Tl2HgSiSe4 in I-42m, neutral Si vacancy, 32-atom cell by N12-SX → calculated largest gap near E_F 1.281 eV, calculated highest occupied to lowest unoccupied eigenvalue gap 1.281 eV
Ti₆MnIn₂ intermetallic in P6̄2m, Hg_In, 1 in 6 by LDA → density of states within about 0.4 eV of the Fermi energy 1.254 states/eV per atom
BaRhIn₂ intermetallic, (001) thin film, about 8 Å thick by r²SCAN → density of states within about 0.2 eV of the Fermi energy 0.479 states/eV per atom
Mo6SnSe8 in R-3, Ga substituting for Sn, 1 in 4 by LDA → density of states within about 0.4 eV of the Fermi energy 0.482 states/eV per atom
S7 Se1 Ta3 W1 in Cm, Sᵢ×, 36-atom cell, from the pure elements by r²SCAN (remark: doubtful: it includes the strain energy of another functional's geometry) → E_form 1.91 eV
Br2 Se1 Sr2 in R3̄m, free-standing 2D crystal, 1 layer by HSE06+D3 → ionization energy 7.38 eV
In4 S3 Te1 in Pm, Va_Te×, 32-atom cell, from the pure elements by LDA (remark: doubtful: it includes the strain energy of another functional's geometry) → E_form 1.56 eV
iridium platinum germanide Ir₂PtGe₄ in C2/m, (001) slab, 16.9 Å film by GGA-PBEsol → E_surf 1.50 J m⁻²
Au3Cu in P63/mmc by GGA-PBEsol → density of states within about 0.2 eV of the Fermi energy 0.301 states/eV per atom
Cu1 Sc1 Se1 Sr1 Te2(110) surface in Cmcm, 7.9 Å film by TM → ionization energy 4.76 eV
C15 HoPt₂ by HSE06 → density of states within about 0.4 eV of the Fermi energy 1.497 states/eV per atom, spin polarization near the Fermi level -65.82 %, highest spin moment of any atom 3.330 μB
indium gallium aluminum phosphide In₂GaAl₄P₇ in Imm2, Va_In×, 28-atom cell by TM (remark: doubtful: the moment doesn't fit the electron count, so bands are partly filled on this k-mesh) → calculated largest gap near E_F 0.918 eV, calculated highest occupied to lowest unoccupied eigenvalue gap 0.000 eV